Computed values

We ran DFT-r2SCAN on Ge3O12Sr4Zr (#229) and found that its bulk modulus is 188 GPa. We ran DFT-r2SCAN on Mn2Co2GeSi (P1) and found that its maximum local magnetic moment is 3.38 μ_B, its net magnetization is 1.34 T, its abs(P(E_F)) is 47 % and its magnetic energy difference ΔE = E_other − E_FM (lowest-energy other order) is 71 meV per magnetic atom. We ran HSE06 with spin-orbit coupling on BiAuO2 (Pnma) and found that its HSE06 direct–fundamental gap difference including SOC is 0.61 eV and its HSE06 energy gap without minus with spin-orbit interaction is 0.27 eV. We ran r2SCAN+rVV10 on alpha-O5V2 (#59) and found that its magnetic moment is 0.0 μ_B/atom. When Be3HN2O3Re (#6) is calculated with DFT-HSE06, the calculated band gap is 1.9 eV. We ran DFT-r2SCAN on P4RaRh2 (#139) and found that its volume per atom is 19 Å3/atom. When Hg2In8S13Se3Sn (#8) is calculated with DFT-HSE06, the calculated band gap is 1.1 eV. When Cl2H6Li3O6Sb(02-21) (#166) is calculated with DFT-r2SCAN, the specific surface energy is 0.3 J m⁻². When Lu16NO47ReW7 (#1) is calculated with r2SCANh, the E_f is -3.2 eV/atom. When BiO2SSb (#11) is calculated with r2SCAN+D4, the bulk modulus is 27 GPa. We ran RPA, on RPBE's structures on NaPd4Si4Sr(001) (#99) and found that its ΔE_H* (RPA) is 0.03 eV, its RPA adsorption energy of CO is -0.49 eV and its RPA relative adsorption energy E_ad(H) − E_ad(CO) is 0.52 eV. We ran r2SCAN+rVV10 on In2SbS2 (P-3m1) and found that its shear modulus of elasticity is 16 GPa and its modulus of elasticity is 40 GPa. We ran DFT-r2SCAN on PrPt5 (P6/mmm) and found that its E_f is -0.8 eV/atom. When ReTi2(01-11) (#164) is calculated with DFT-r2SCAN, the specific surface energy is 2.4 J m⁻². We ran DFT-r2SCAN on TiNbAl2 (I4/mmm) and found that its magnetic moment is 0.0 μ_B/atom. When Al2S5Zn2 (#4) is calculated with DFT-r2SCAN, the E_f is -1.1 eV/atom.